Calculated properties

Within r2SCAN+rVV10, rock salt lanthanum monoxide (Fm3̄m) is found to have a formation energy of -3.13 eV/atom. orthorhombic lanthanum indate (Pnma) was studied in r2SCAN+rVV10, where its formation energy equals -2.86 eV/atom. Within rev-vdW-DF2, Sb₄O₅Cl₂ (P2₁/c) is found to have a formation energy of -1.35 eV/atom. When it is measured, the formation enthalpy is -350 kcal/mol. Within r²SCAN, Fe₄Pt₅ (I4/mmm) is found to have a formation energy of -0.25 eV/atom. Hf₄O (Cmce) was studied in r²SCAN, where its formation energy equals -1.18 eV/atom. CsPbLaF₆ (Imm2) was studied in r²SCAN, where its formation energy equals -3.46 eV/atom. Within HSE, PbZn₂SnN₄ (Pmn2₁) is found to have a formation energy of 0.27 eV/atom. ScSbS₃ (P2₁/m) was studied in r2SCAN+rVV10, where its formation energy equals -1.22 eV/atom. potassium tetratitanate (C2/m) was studied in HSE, where its formation energy equals -2.98 eV/atom. YPd₄As₂ (P4₂/mnm) was studied in r²SCAN, where its formation energy equals -0.78 eV/atom. Within r²SCAN, Zr₂P (P6̄2m) is found to have a formation energy of -1.14 eV/atom. Within r2SCAN+rVV10, scandium monobromide (R3̄m) is found to have a formation energy of -1.33 eV/atom. Within r2SCAN+U, lanthanum magnesium titanate (P2₁/c) is found to have a formation energy of -3.62 eV/atom. Within GGA-PBEsol, Hf₂CSb (P6₃/mmc) is found to have a formation energy of -0.82 eV/atom. SrTe₃O₈ (P4₂/m) was studied in r2SCAN+rVV10, where its formation energy equals -1.63 eV/atom. Within r²SCAN, SrMg4Ni (Pmma) is found to have a formation energy of -0.07 eV/atom. Within r²SCAN, Sr₂P₂S₆ (P2₁/c) is found to have a formation energy of -1.33 eV/atom. Within r2SCAN+U, BaTbCuO₂(BO₃) (P4bm) is found to have a formation energy of -2.83 eV/atom. Within r²SCAN, ScTi₅N₄ (C2/m) is found to have a formation energy of -1.64 eV/atom. Within HSE06+D3, HfSnTe₄ (Cmc2₁) is found to have a formation energy of -0.60 eV/atom. NaInCl3 (P-31m) was studied in r2SCAN+rVV10, where its formation energy equals -1.61 eV/atom. Within r²SCAN, Sr₂PdSn₃ (P3m1) (spin-paired calculation) is found to have a formation energy of -0.66 eV/atom. digallium pentatelluride (C2/m) was studied in HSE06+D3, where its formation energy equals -0.27 eV/atom. Within r²SCAN, scandium niobate (Cmcm) is found to have a formation energy of -3.31 eV/atom. Within r²SCAN, Li₄UO₅ (I4/m) is found to have a formation energy of -2.71 eV/atom. In the lab, it shows a formation enthalpy of -2639.4 kJ/mol (298.15 K, solution calorimetry). NbSbO5 (Cc) was studied in r²SCAN, where its formation energy equals -2.01 eV/atom. Within HSE, AgCu2SbTe4 (I-4) is found to have a formation energy of -0.14 eV/atom. Within r²SCAN, Mn3CoSi4 (R3) is found to have a formation energy of -0.33 eV/atom. Within r2SCAN+rVV10, Ba₃Sn₂P₄ (P2₁/c) is found to have a formation energy of -0.96 eV/atom. Ba₄Sn₂Bi₅ (I4/mmm) was studied in r²SCAN, where its formation energy equals -0.65 eV/atom. Within r²SCAN, Sc₁₁Ga₁₀ (I4/mmm) is found to have a formation energy of -0.65 eV/atom. PbGa₂O₄ (Ama2) was studied in HSE, where its formation energy equals -1.72 eV/atom.